First-principles data

PBEsol gives HfAuCu4 (F-43m) a bulk modulus of 178 GPa.
PBEsol gives Ta2CrFe (P4/mmm, #123) a bulk modulus of 244 GPa.
PBEsol gives Ni6Ga4AlTl (I4/mmm) a bulk modulus of 162 GPa.
PBEsol gives Sr2Ca4GeO8 (I4/mmm, #139) a bulk modulus of 106 GPa.
MACE-MPA-0+D3(BJ) (machine-learned potential) gives KLiMgS2 (I-4m2, #119) a bulk modulus of 28 GPa.
PBEsol gives PdAuZn10 (C2/m, #12) a bulk modulus of 115 GPa.
PBEsol predicts that RbCd4P2Bi (R-3m, #166) has a bulk modulus of 37 GPa.
rVV10 predicts that In2AlGaS2Se2 (Pm, #6) has a bulk modulus of 32 GPa.
PET-OMat-S+D3(BJ) (machine-learned potential) predicts that BaCaPCl (R3m, #160) has a bulk modulus of 33 GPa.
PBEsol gives Mo4IrPt3 (Amm2, #38) a bulk modulus of 314 GPa.
PBEsol predicts that In2Al5P3Bi4 (R3m, #160) has a bulk modulus of 51 GPa.
PET-OMAD-S (machine-learned potential) gives ordered MgS0.75Te0.25 (R3m, #160) a bulk modulus of 47 GPa.
rVV10 gives ordered As2Se0.5S0.5 (P-1, #2) a bulk modulus of 24 GPa.
AM05 predicts that NaAuTe (F-43m, #216) has a bulk modulus of 48 GPa.
MACE-MPA-0 (machine-learned potential) gives BaTa2O6 (C2/m) a bulk modulus of 86 GPa.
PET-OMAD-S (machine-learned potential) predicts that Y2SiS (P4/mmm) has a bulk modulus of 78 GPa.
PET-OMat-S (machine-learned potential) predicts that Cs5AuO2Te (P4/mmm) has a bulk modulus of 17 GPa.
MACE-MPA-0 (machine-learned potential) predicts that ZrIrGe (P-6m2, #187) has a bulk modulus of 168 GPa.
PBEsol gives Ga2Te2S (Cc) a bulk modulus of 24 GPa.
PET-OMat-S+D3(BJ) (machine-learned potential) gives In3PAs2 (Pmm2) a bulk modulus of 57 GPa.
PET-MAD-S 1.6 (machine-learned potential) gives Al5P2AsBi2 (I-4m2, #119) a bulk modulus of 61 GPa.
PBEsol gives Ba2PbS3 (P-3m1, #164) a bulk modulus of 50 GPa.
PET-OMat-S (machine-learned potential) predicts that SrSe3 (P-42_1m, #113) has a bulk modulus of 33 GPa.
HSE06 gives SnNbGe2 (Pmc2_1, #26) a bulk modulus of 112 GPa.